Sb4Te3 (space group No. 166)
functional: r2SCAN+rVV10
square root of the c-axis mean-square displacement (MSD) of Sb at 298 K: 0.141 Å
Sb RMS displacement ⊥ c at 298 K: 0.108 Å
square root of the c-axis mean-square displacement (MSD) of Te at 298 K: 0.119 Å
Te RMS displacement ⊥ c at 298 K: 0.100 Å

BaBiCuSe3 (space group P21/m)
functional: r2SCAN+rVV10
u_rms(Cu) along a at 298 K: 0.150 Å
u_rms(Cu) along b at 298 K: 0.152 Å
square root of the c-axis mean-square displacement (MSD) of Cu at 298 K: 0.135 Å
u_rms(Se) along a at 298 K: 0.112 Å
u_rms(Se) along b at 298 K: 0.098 Å
square root of the c-axis mean-square displacement (MSD) of Se at 298 K: 0.107 Å

A-type Pm2O3
functional: DFT (r2SCAN)
square root of the c-axis mean-square displacement (MSD) of Pm at 298 K: 0.070 Å
Pm RMS displacement ⊥ c at 298 K: 0.072 Å
square root of the c-axis mean-square displacement (MSD) of O at 298 K: 0.090 Å
O RMS displacement ⊥ c at 298 K: 0.088 Å

MgIn4SnS8 (space group No. 160)
functional: DFT (r2SCAN)
square root of the c-axis mean-square displacement (MSD) of S at 298 K: 0.122 Å
S RMS displacement ⊥ c at 298 K: 0.106 Å

LiAuI4 (space group No. 14)
functional: r2SCAN+rVV10
u_rms(Li) along a at 298 K: 0.200 Å
u_rms(Li) along b at 298 K: 0.206 Å
square root of the c-axis mean-square displacement (MSD) of Li at 298 K: 0.220 Å
u_rms(Au) along a at 298 K: 0.128 Å
u_rms(Au) along b at 298 K: 0.141 Å
square root of the c-axis mean-square displacement (MSD) of Au at 298 K: 0.136 Å

BaSrVS4 (space group No. 11)
functional: r2SCAN+rVV10
u_rms(V) along a at 298 K: 0.104 Å
u_rms(V) along b at 298 K: 0.110 Å
square root of the c-axis mean-square displacement (MSD) of V at 298 K: 0.098 Å
u_rms(S) along a at 298 K: 0.127 Å
u_rms(S) along b at 298 K: 0.144 Å
square root of the c-axis mean-square displacement (MSD) of S at 298 K: 0.118 Å

Sr5Bi2Te2S6 (space group P-3m1)
functional: r2SCAN+rVV10
square root of the c-axis mean-square displacement (MSD) of S at 298 K: 0.098 Å
S RMS displacement ⊥ c at 298 K: 0.096 Å

LaAgSb2 (space group No. 129)
functional: r2SCAN+rVV10
square root of the c-axis mean-square displacement (MSD) of La at 298 K: 0.088 Å
La RMS displacement ⊥ c at 298 K: 0.080 Å
square root of the c-axis mean-square displacement (MSD) of Ag at 298 K: 0.106 Å
Ag RMS displacement ⊥ c at 298 K: 0.118 Å
square root of the c-axis mean-square displacement (MSD) of Sb at 298 K: 0.099 Å
Sb RMS displacement ⊥ c at 298 K: 0.089 Å